First-principles data

- a regular Si-Si bond with added O near the interface of Si4O5N2 on Si(001), 1.0 Å into the Si from interface 1: DFT-r2SCAN (remark: one site in one model; not checked against measurements) passivation energy relative to O2 molecules (negative if exothermic) with the Fermi level at Si midgap -4.74 eV, passivation reaction energy (negative if exothermic) from H2O, releasing H2 (Fermi level at mid-gap of Si) -2.25 eV
- regular C-C bond with added O near the interface of SiO2 on the polar faces of 4H-SiC (model 4), 4H-SiC(0001) Si-face/SiO2, interface no. 1, 1.1 Å on the semiconductor side: DFT-r2SCAN (remark: one site in one model; the defect moves or rebonds away from this site; not checked against measurements) ΔEr for passivation at EF = (Ec + Ev)/2 of 4H-SiC (atoms exchanged with O2 molecules, negative = exothermic) -1.59 eV, passivation reaction energy (negative if exothermic) from H2O, releasing H2 (Fermi level at mid-gap of 4H-SiC) 0.90 eV